With r2SCAN+rVV10, we obtain for amorphous Ga26Ge40Se34 (remark: a learned potential made the glass; its conductivities tend to be high) a κ_min (Cahill-Pohl, 300 K) of 0.51 W/m·K, a Cahill–Pohl κ_min in the high-temperature limit of 0.53 W/m·K, a longitudinal sound velocity of 3.76 km/s and a transverse sound velocity of 2.16 km/s. With r2SCAN+rVV10, we obtain for amorphous (Al2O3)0.869(HfO2)0.131 (remark: a learned potential made the glass; this method failed its lab check; its conductivities tend to be low) a thermal conductivity at 300 K from Allen-Feldman theory of 1.36 W/m·K and a thermal diffusivity (300 K) of 0.546 mm²/s. Calculations on amorphous (TiO2)0.35(TeO2)0.65 with r2SCAN+rVV10 (remark: a learned potential made the glass) yield a mass density of 5.00 g/cm³. Calculations on melt-quenched amorphous Si0.73Zr0.2Ca0.07OxNy (N/(N+O) = 0.42) with r2SCAN+rVV10 (remark: a learned potential made the glass) yield a mass density of 3.31 g/cm³.